{"formula": "BaCa2Zn2CdIn", "sg": "No. 166", "case": "(2,2) superlattice", "xc": "rev-vdW-DF2", "remark": "doubtful: it includes the strain energy of another functional's geometry", "energy of formation [eV per atom]": -0.30}
{"formula": "K2BiSbS2Te2", "sg": "No. 6", "case": "(3,3) superlattice", "xc": "PBEsol", "energy of formation [eV per atom]": -0.64}
{"formula": "BaLaNO", "sg": "No. 160", "xc": "PBEsol", "energy of formation [eV per atom]": -1.99}
{"formula": "TaWRh4Ni2", "sg": "No. 38", "case": "(1,1) superlattice", "xc": "PBEsol", "energy of formation [eV per atom]": -0.38}
{"formula": "SrCaAg2AsP", "sg": "P3m1", "case": "1 + 1 superlattice", "xc": "RPA@r²SCAN", "energy of formation [eV per atom]": -0.82}
{"formula": "Cu6InSn", "sg": "No. 129", "case": "(2,2) superlattice", "xc": "PBEsol", "energy of formation [eV per atom]": 0.01}
{"formula": "Sr2Ni4GaGe", "sg": "No. 11", "case": "(2,2) superlattice", "xc": "PBEsol", "energy of formation [eV per atom]": -0.39}
{"formula": "TaFe2Ni2Zn", "sg": "No. 44", "case": "(1,1) superlattice", "xc": "r²SCAN", "remark": "doubtful", "energy of formation [eV per atom]": -0.06}
{"formula": "NbCu2", "sg": "No. 227", "xc": "SevenNet-l3i5 (machine-learned potential)", "energy of formation [eV per atom]": 0.04}
{"formula": "ZrNb2Cd", "sg": "P42/mmc", "xc": "r²SCAN-L", "remark": "doubtful: it includes the strain energy of another functional's geometry", "energy of formation [eV per atom]": 0.14}
{"formula": "Ba4ZnCd", "sg": "No. 123", "case": "(1,1) superlattice", "xc": "PBEsol", "energy of formation [eV per atom]": -0.17}
{"formula": "PdPtTe2", "sg": "No. 164", "case": "(1,1) superlattice", "xc": "rev-vdW-DF2", "remark": "doubtful: it includes the strain energy of another functional's geometry", "energy of formation [eV per atom]": -0.17}